Calculated properties

Formula  Case  Functional  Remark  Bader charge of the reacting C atom at the transition state [e]  Bader charge of the reacting Si atom at the transition state [e]  Bader charge of the reacting F atom at the transition state [e]  Bader charge of the reacting N atom at the transition state [e]
OH-terminated SiO2(101) (α-cristobalite, single silanols, 4.9 OH nm⁻²)  etch step (*CH2)SiF3 + HF(g) + NH3(g) → *CH3 + NH3(g) + SiF4(g) (HF breaking the last Si-C back bond, with NH3 as the proton's relay), cell area 1.63 nm²  r²SCAN+rVV10  the saddle covers only a later part of the step; charges from the smooth valence density  -1.19  3.24  -0.85  -1.29